First-principles data

At the r²SCAN level, CoNiGe2 (Pmn21) (+2.25% shear strain between [001] and [010]) shows a mean NN distance of 2.317 Å, a shortest Co nearest-neighbour distance of 2.311 Å and a maximum distance from Co to its first-shell neighbors of 2.899 Å.
At the PBE level, ordered Ta₁.₅Nb₀.₅O₅ (Pm) (+1.5% [100]/[010] shear strain) shows a mean NN distance of 1.901 Å, a shortest O nearest-neighbour distance of 1.798 Å and a maximum distance from O to its first-shell neighbors of 2.239 Å.
At the PBEsol level, orthorhombic lanthanum scandate (uniaxial ε_[100] = +4.5%, ε⊥ = 0) shows a mean NN distance of 2.168 Å, a shortest O nearest-neighbour distance of 2.105 Å and a maximum distance from O to its first-shell neighbors of 2.524 Å.
According to PBE, SnWO₅ (Pmn2₁) (in the unit cell of TiWO₅) has a mean NN distance of 1.873 Å and a Sn-site bond distance averaged over the first neighbor shell of 1.948 Å.
At the PBE+D3(BJ) level, TaSnS₂Se₂ (P3m1) (-2.4% equibiaxial strain in (0001), other strain components zero) shows a mean NN distance of 2.549 Å, a shortest Sn nearest-neighbour distance of 2.536 Å and a maximum distance from Sn to its first-shell neighbors of 2.641 Å.
According to PBE+D3(BJ), TaPtS₄ (C2/m) (in the unit cell of TaPtSe₄) has a mean NN distance of 2.451 Å and a S-site bond length averaged over the 3 nearest neighbours of 2.470 Å.
According to PBEsol, D03 Mn₃Ga (in the unit cell of Ru₃Ga) has a mean NN distance of 2.609 Å and a Mn-site bond length averaged over the 8 nearest neighbours of 2.609 Å.
According to PBEsol, MnAl₂TiO₆ (R3) (in the unit cell of MnNi₂TiO₆) has a mean NN distance of 1.882 Å and an Al-site bond length averaged over the 6 nearest neighbours of 1.909 Å.
According to PBEsol, potassium hexachloromolybdate(IV) (Fm-3m) (+2.25% equibiaxial strain in (111), other strain components zero) has a mean NN distance of 2.608 Å, a shortest Mo nearest-neighbour distance of 2.369 Å and a maximum distance from Mo to its first-shell neighbors of 2.369 Å.
According to PBE, a 2D form of ordered ZrS₀.₂₅Se₁.₇₅ (-1.5% in-plane biaxial strain) has a mean NN distance of 2.656 Å, a vertical distance between the top and bottom atoms of 3.281 Å, a shortest S nearest-neighbour distance of 2.554 Å and a maximum distance from S to its first-shell neighbors of 2.558 Å.
According to PBEsol, a 2D form of AlNbAs₂Br₂ (+0.8% in-plane biaxial strain) has a mean NN distance of 2.526 Å, a vertical distance between the top and bottom atoms of 3.310 Å, a shortest Br nearest-neighbour distance of 2.622 Å and a maximum distance from Br to its first-shell neighbors of 2.829 Å.
According to PBE, B2 cesium hydride (+2.25% [110]/[001] shear strain) has a mean NN distance of 3.306 Å, a shortest Cs nearest-neighbour distance of 3.306 Å and a maximum distance from Cs to its first-shell neighbors of 3.377 Å.
At the LDA level, Sc₃Fe₂Si₃ (Cmcm) (+2.25% [100]/[010] shear strain) shows a mean NN distance of 2.422 Å, a shortest Si nearest-neighbour distance of 2.214 Å and a maximum distance from Si to its first-shell neighbors of 3.020 Å.
At the r²SCAN level, CdZn₂S₃ (P3m1) (uniaxial ε_[1-100] = -3.6%, ε⊥ = 0) shows a mean NN distance of 2.337 Å, a shortest S nearest-neighbour distance of 2.299 Å and a maximum distance from S to its first-shell neighbors of 2.503 Å.
According to PBE+D3(BJ), NbTi₂MoS₈ (P-6m2) (in the unit cell of NbW₂MoS₈) has a mean NN distance of 2.410 Å and a Ti-site bond length averaged over the 6 nearest neighbours of 2.396 Å.
At the PBEsol level, RhNi₂Cu₂ (I4/mmm) (in the unit cell of CoNi₂Cu₂) shows a mean NN distance of 2.420 Å and a Rh-site bond length averaged over the 12 nearest neighbours of 2.544 Å.
According to PBE+D3(BJ), CaSnO₂ (P4mm) (in the unit cell of PbSnO₂) has a mean NN distance of 2.207 Å and a Ca-site bond length averaged over the 4 nearest neighbours of 2.253 Å.
According to PBEsol, CoNiSi₄ (P4/nmm) (+1.8% [001]/[100] shear strain) has a mean NN distance of 2.290 Å, a shortest Ni nearest-neighbour distance of 2.298 Å and a maximum distance from Ni to its first-shell neighbors of 2.363 Å.
At the PBEsol level, W₄Mo₃ (C2/m) (uniaxial ε_[001] = +1.5%, ε⊥ = 0) shows a mean NN distance of 2.728 Å, a shortest W nearest-neighbour distance of 2.728 Å and a maximum distance from W to its first-shell neighbors of 2.757 Å.
At the r2SCAN+rVV10 level, ordered ZrS₁.₅Te₀.₅ (P3m1) (in the unit cell of Mo₂S₃Te) shows a mean NN distance of 2.564 Å and a Zr-site bond length averaged over the 6 nearest neighbours of 2.608 Å.
According to PBE, Au₂InSb (P2₁/m) (in the unit cell of Ni₂InSb) has a mean NN distance of 2.637 Å and an Au-site bond length averaged over the 7 nearest neighbours of 2.712 Å.
According to PBEsol, Ba2NiWO6 (Fm-3m) (+4.5% shear strain between [110] and [001]) has a mean NN distance of 2.120 Å, a shortest Ba nearest-neighbour distance of 2.792 Å and a maximum distance from Ba to its first-shell neighbors of 2.884 Å.
According to PBE, MgZn6Se7 (R3m) (+1.6% biaxial strain in the (0001) plane, other dimensions held) has a mean NN distance of 2.506 Å, a shortest Se nearest-neighbour distance of 2.496 Å and a maximum distance from Se to its first-shell neighbors of 2.618 Å.
At the PBEsol level, LuAl₃C₃ (P6₃/mmc) (in the unit cell of ScAl₃C₃) shows a mean NN distance of 2.050 Å and a Lu-site bond length averaged over the 6 nearest neighbours of 2.440 Å.
According to PBEsol, ordered Mg₀.₅Zn₀.₅Te (P3m1) (+4.5% equibiaxial strain in (11-20), other strain components zero) has a mean NN distance of 2.746 Å, a shortest Zn nearest-neighbour distance of 2.720 Å and a maximum distance from Zn to its first-shell neighbors of 2.782 Å.
According to PBEsol, a 2D form of Li₄OI₂ (+0.75% in-plane biaxial strain) has a mean NN distance of 2.198 Å, a vertical distance between the top and bottom atoms of 4.708 Å, a shortest Li nearest-neighbour distance of 1.845 Å and a maximum distance from Li to its first-shell neighbors of 2.022 Å.
According to PBE, IrCuAl₃ (P3m1) (-3.6% equibiaxial strain in (10-10), other strain components zero) has a mean NN distance of 2.419 Å, a shortest Cu nearest-neighbour distance of 2.398 Å and a maximum distance from Cu to its first-shell neighbors of 2.842 Å.
At the PBE level, CuAu-I-type GaAs₀.₅Sb₀.₅ shows a mean NN distance of 2.565 Å, a cell length a of 4.239 Å, a c-axis length of 5.978 Å and a Ga-site bond length averaged over the 4 nearest neighbours of 2.595 Å.
At the r²SCAN level, SnHfSi₂O₈ (Imm2) (in the unit cell of SnGeSi₂O₈) shows a mean NN distance of 1.766 Å and a Hf-site bond length averaged over the 6 nearest neighbours of 1.990 Å.
At the PBE level, corundum-type In2O3 (R-3c) (+2% biaxial strain in the (0001) plane, other dimensions held) shows a mean NN distance of 2.192 Å, a shortest O nearest-neighbour distance of 2.192 Å and a maximum distance from O to its first-shell neighbors of 2.317 Å.
At the PBE level, rutile titanium dioxide (+3% equibiaxial strain in (001), other strain components zero) shows a mean NN distance of 1.969 Å, a shortest O nearest-neighbour distance of 1.969 Å and a maximum distance from O to its first-shell neighbors of 2.087 Å.
At the PBE level, MoCoZn2 (P4/mmm) (+4.5% shear strain between [001] and [110]) shows a mean NN distance of 2.563 Å, a shortest Mo nearest-neighbour distance of 2.615 Å and a maximum distance from Mo to its first-shell neighbors of 2.892 Å.